DFT results

* a Ga dangling bond (backed by three As) near the interface of Al2O3 on In0.5Ga0.5As(110), 1.1 Å into the In0.5Ga0.5As from interface 1, the upper (110) face of In0.5Ga0.5As against Al2O3: HSE06 (remark: one site in one model; one charge is only metastable; a charge may be bound only by the small cell; this method failed its lab check on Si and SiC; includes rebonding) defect level above the In0.5Ga0.5As VBM for a change of charge from -1 to 0 with atoms frozen in the initial-state geometry 0.13 eV, energy gained by relaxing the defect in charge state 0 from the geometry of charge state -1 0.70 eV, offset ΔQ of the potential energy minima in the configuration coordinate diagram, 0/-1 7.8 amu^½ Å